Calculated properties

an O vacancy with added 2 F near the interface of monoclinic HfO2(001) on amorphous SiO2, 1.5 Å into the monoclinic HfO2 from interface 1; HISS (remark: one site in one model; not checked against measurements); total binding energy with respect to 2 isolated F atoms (positive = stable), with the charge state held at 0: 12.61 eV; total binding energy with respect to 2 isolated F atoms (positive = stable), with the charge state held at -1: 12.39 eV; total binding energy with respect to 2 isolated F atoms (positive = stable), with the charge state held at -2: 12.29 eV; binding energy (positive if bound) relative to 2 free F atoms (Fermi level at the CBM of monoclinic HfO2): 12.39 eV